Calculated properties

Within DFT (r2SCAN), Sn<sub>Se</sub><sup>×</sup> (7-fold site) in Cs<sub>2</sub>Se<sub>4</sub>Sn<sub>2</sub>Sr (space group C2/m, no. 12) (27-atom host supercell) is found to have a total spin magnetic moment of the cell of 2 Bohr magnetons and a max. atomic spin moment m<sub>s</sub> of 0.647 Bohr magnetons. LiNbO<sub>12</sub>Sr<sub>4</sub>Ta<sub>2</sub> (space group I4/mmm, no. 139) was studied in DD-r2SCANH, where its calculated bandgap energy equals 4.79 eV.